- hexagonal C2SiTi in P63mc: GGA-PBE (remark: without LO-TO splitting) highest optical phonon frequency at Γ 784 cm⁻¹
- Pd3Co3Si2Ge in Pm: LDA density of states within about 0.2 eV of the Fermi energy 0.852 states/eV per atom, spin polarization near E_F -35.97 %, largest local spin magnetic moment μ_spin 0.838 Bohr magnetons
- ReS5SeW2, two-dimensional crystal: PW91 density of states within about 0.2 eV of the Fermi energy 0.476 states/eV per atom, spin polarization near E_F 18.73 %, largest local spin magnetic moment μ_spin 0.312 Bohr magnetons
- Br2HfN2Zr, two-dimensional crystal, uniaxial strain of +1.5% in the sheet plane, transverse to the shortest primitive vector: LDA mean nearest-neighbour distance 2.348 Å, thickness d from the bottommost to the topmost atom 6.429 Å, minimum first-shell distance around Br 2.823 Å, largest Br–ligand distance in the first coordination shell 3.169 Å, in-plane strain perpendicular to the loading direction -0.613 %
- rhombohedral Pb4S4Se4Zn in R3m: PBE+D3(BJ) (remark: doubtful: it includes the strain energy of another functional's geometry) E_f -0.19 eV atom⁻¹
- trigonal Ga2NP in P3m1, cell parameters taken from Al2NP: r²SCAN density of states within about 0.2 eV of the Fermi energy 0.053 states/eV per atom
- tetragonal O3PbTi: GGA-PBE static dielectric constant κ 32.9; vs experiment: static permittivity = 200 (tetragonal perovskite, 298 K)
- tetragonal Co2FePd in P4/mmm: GGA-PBE net magnetization 1.62 Bohr magnetons per atom